First-principles data

the gas-phase protolysis Rh(hfac)(CO)2 + (CH3)3CNH2 → Rh((CH3)3CNH)(CO)2 + Hhfac, Hhfac: hexafluoroacetylacetone (enol), hfac: hexafluoroacetylacetonate; ωB97X-D3(BJ); Rh-N distance (new bond in the first product): 1.91 Å; Rh-N Mayer bond order (new bond in the first product): 0.88; Hirshfeld charge on the Rh in the first product: 0.22 e; H-O distance (new bond in the second product): 0.99 Å; H-O Mayer bond order (new bond in the second product): 0.88
the transition state of the gas-phase silylation Rh(Me-amd)(CO)2 + SiH4 → Rh(SiH3)(CO)2 + HMe-amd, singlet path; HMe-amd: N,N'-dimethylacetamidine, Me-amd: N,N'-dimethylacetamidinate; ωB97X-D3(BJ); Rh-N distance (breaking bond): 2.05 Å; Rh-N Mayer bond order (breaking bond): 0.52; H-Si distance (breaking bond): 1.92 Å; H-Si Mayer bond order (breaking bond): 0.27; Rh-Si distance (forming bond): 2.35 Å; Rh-Si Mayer bond order (forming bond): 0.85